Calculated properties

r2SCAN predicts that Sr3RhRu2O9 (strontium rhodium ruthenium oxide) (P-3m1) has a ⟨q_Bader⟩(Sr) of 1.65 e, a ⟨q_Bader⟩(Rh) of 1.52 e, a ⟨q_Bader⟩(Ru) of 1.96 e and a ⟨q_Bader⟩(O) of -1.15 e.

r2SCAN predicts that IrInSb (iridium indium antimonide) (F-43m) has a partial DOS of Ir 5d states at EF per eV and Ir atom of 0.45, a partial DOS of In 5s states at EF per eV and In atom of 0.067, a partial DOS of In 5p states at EF per eV and In atom of 0.26, a partial DOS of Sb 5s states at EF per eV and Sb atom of 0.055 and a partial DOS of Sb 5p states at EF per eV and Sb atom of 0.39.

r2SCAN+rVV10 predicts that Ti2Te3 (titanium telluride) (P21/m) has a DOS at EF of 0.44 per eV per atom.

r2SCAN predicts that intermetallic MnNiRuAl (F-43m) has a relative change in magnetic moment per unit volumetric strain, (dM/M)/(dV/V) of 0.50 and a bulk modulus −V(∂P/∂V) of 190 GPa.